{"formula": "CuNaTe", "sg": "P6₃/mmc, no. 194", "case": "element: Na", "xc": "PET-MAD, harmonic (on a structure that the potential relaxed and DFT didn't)", "frequency of the softest zone-centre optic mode with a machine-learning interatomic potential (negative when imaginary) [cm-1]": 38, "highest Γ-point phonon frequency without LO-TO splitting (machine-learning potential) [cm-1]": 189, "lowest phonon frequency at cell-doubling wavevectors from a machine-learning potential (negative if imaginary) [cm-1]": 26, "frequency of the most unstable phonon mode with a machine-learned interatomic potential (negative, or 0 if all modes are stable) [cm-1]": 0, "maximum phonon frequency (machine-learning potential) [cm-1]": 201, "average vibrational frequency calculated with a machine-learned force field [cm-1]": 115}